DFT results

Q: What does r2SCAN+rVV10 give for the band of the N-H stretch of hydrogen-bonded NH bonded to two Si (one mode per cell) at the reacting site after the step N-H* + SiMe3(NMe2) → N-SiMe3* + HNMe2 on β-Si3N4(10-10) with 4.5 NH2 and 4.5 NH per nm² (1.3 nm² cell) (remark: not checked against measurements; the product may have lower forms)?
A: The I_IR per cell (E ⊥ surface) is 0.8 km/mol.

Task: estimate the rev-vdW-DF2 result for the band of the bend of OH bonded to two Hf (the highest in wavenumber of 4 such; one mode per cell) at the reacting site after the step O-H* + HfCl4 → O-HfCl3* + HCl on hydroxyl-covered monoclinic HfO2(001) with 7.6 bridged OH groups per nm² (slab model with a cell area of 1.1 nm²) (remark: not checked against measurements; the product may have lower forms).
Answer: I_IR per cell (E ⊥ surface) 0.1 km/mol

Q: What does rev-vdW-DF2 give for the band of the symmetric N-C stretch of CH2 bonded to C and N (mixed with the C-C stretch of CH3 bonded to C; rock of CH3 bonded to C; the higher in wavenumber of 2 such; one mode per cell) at the reacting site after the step Si-H* + Hf(NEt2)4 → Si-Hf(NEt2)3* + HNEt2 on H–Si(100)(2×1) with one Si–H bond per dimer atom (slab model with a cell area of 1.2 nm²) (remark: not checked against measurements; the product may have lower forms)?
A: The I_IR per cell (E ⊥ surface) is 0.3 km/mol.

Task: estimate the rev-vdW-DF2 result for the band of the bend of CH bonded to two C and Ru (mixed with the C-C stretch of CH bonded to two C and Ru; the highest in wavenumber of 6 such; 2 modes per cell) at the reacting site after the step RuCp2 → Ru(C5H5)* + C5H5* on Mo(110) with no preadsorbed species (slab model with a cell area of 1.1 nm²) (remark: not checked against measurements; the product may have lower forms).
Answer: I_IR per cell (E ⊥ surface) 0.0 km/mol